Computed values

Calculations on LuHfSbO6 (space group P312) with HSE06+BSE yield a refractive index at 589 nm with excitons of 2.088.
With PBEsol+D4+SOC, we obtain for Na2ThSb2 (space group P-3m1) an elastic constant C33 of 53.74 GPa, an elastic constant C44 of 21.66 GPa, a Poisson's ratio (Hill average) of 0.280, a longitudinal speed of sound in a polycrystal of 3.421 km/s, a transverse speed of sound in a polycrystal of 1.891 km/s and an elastic Debye temperature of 201.4 K.